DFT results

single gas-phase pair of neutral Ti and Ta atoms, lowest electronic state found, relative to the separate atoms by scalar-relativistic ωB97M-V (remark: not checked against measurements) => E_int at R = 0.7 Å 631.2 eV, E_int at R = 0.8 Å 364.3 eV, E_int at R = 0.9 Å 214.4 eV
isolated Ir adatom on Cu(100) under 3% biaxial tensile strain by RPBE (remark: not checked against measurements) => lowest-barrier direction's hop activation energy 1.152 eV, Ea (exchange mechanism, adatom with surface atom) 0.332 eV
clean TiN(100) surface, reaction BuPO3H2 → O2P(OH)Bu* + H* (by O-H scission, with the H going to the surface's N; BuPO3H2 = butylphosphonic acid), 1.16 nm² cell by rev-vdW-DF2//r2SCAN+rVV10 (remark: not checked against measurements) => energy of the adsorbed products relative to the separated reactants -2.26 eV
gaseous OsOF, name: fluorooxoosmium by ωB97M-V//ωB97X-D3(BJ) (remark: not checked against measurements; spin-contaminated) => vertical IE 9.58 eV
SiF₂I* → SiFI* + F* on the Si-terminated tetragonal MoSi₂(112) surface by RPBE//rev-vdW-DF2 (remark: not checked against measurements) => energy of reaction with all species adsorbed separately -0.04 eV
bare cubic TaN(100), distorted, I atom (bonded to Ta of the surface) of reacted SiH2I2 (split into H2ISi (on Ta) and I (on Ta)), coverage 0.65 per nm² by PBEsol ΔSCF on r2SCAN+rVV10 geometries (remark: its lab check passed, but had no case like this; the thin slab distorts; the surface is metastable, as it has a lower form; the slab is probably too thin, so it may be 0.4 eV off; other products may be lower) => EB(I 3d5/2) (EF = 0, calibrated to one experimental line) 619.51 eV
α-quartz SiO2 (P3221), S on O's site, charge +2, atom: O with 1 S at 1.78 Å and 2 Si at 1.80 to 1.86 Å, 1.8 Å from the defect by PBEsol ΔSCF on r2SCAN geometries (remark: such values missed their lab check; metastable, as the same atoms form a lower defect; less sure, as charge may have moved towards the hole) => O 1s core-level shift (CLS) referenced to the ideal bulk crystal 3.79 eV
reaction MoO2(acac)2(g) + 4 NH3(g) → Mo(s) + 4 HCN(g) + 6 CO(g) + 11 H2(g), acac: acetylacetonate by ωB97M(2) with measured sublimation enthalpies (remark: the same calculation in ωB97M-V missed its lab check) => ΔH_rxn(298 K) 13.83 eV
gas-phase reaction Ti(N(CH3)2)4 + SiH(NH2)3 → TiH(N(CH3)2)3 + Si(NH2)3(N(CH3)2), second reactant: a molecular model of a hydride on nitride; surface modeled: silicon nitride by ωB97X-D3(BJ) => length of the newly formed Ti–H bond in the first product 1.73 angstrom, Mayer bond order (MBO) of the newly formed Ti–H bond in the first product 0.92, charge on Ti in the first product from Hirshfeld population analysis 0.43 e, interatomic distance R(Si-N) of the newly created bond in the second product 1.72 angstrom, Mayer bond order of the new Si-N bond in the second product 1.11, Hirshfeld partial charge q(Si) in the second product 0.47 e
Co(CH₂CHCH₂)(CO)₃ adsorbed on the mixed aluminum/cobalt-terminated (110) face of CoAl already covered with 6.3 CH₃ species per square nanometer, 1.6 nm² cell by rev-vdW-DF2 (remark: this method missed its lab check on clean surfaces; the program warned about an electronic state; it binds differently on the clean surface) => coverage-induced change in adsorption energy from the clean surface (positive if weaker) 0.18 eV
amorphous In-Ga oxide (In:Ga = 3:1), In atom (neighbours O at 2.17, 2.20, 2.24, 2.26, 2.27 and 2.33 Å; nearest metal Ga at 2.94 Å; 1.98 Å from the defect) at an O vacancy (charge +2; the missing O was bonded to 4 In; nearest metals In at 2.0 Å, In at 2.2 Å, In at 2.3 Å, In at 3.0 Å and Ga at 3.2 Å) by LAK on r2SCAN geometries (remark: such values missed their lab check, which had only other elements; a learned potential made the glass; the sign means little, as η is near 1) => quadrupole coupling constant C_Q of ¹¹⁵In -91 MHz, electric field gradient asymmetry parameter 0.98
zinc-blende SiGe, Re-for-Si substitution (ReSi), an ordered alloy, net spin 2 μB at charge +1 and 1 μB at charge 0 by HISS (remark: this method missed its lab check) => trap level Et − Ev (0/+1) 0.22 eV, trap depth Ec − Et (0/+1) 1.13 eV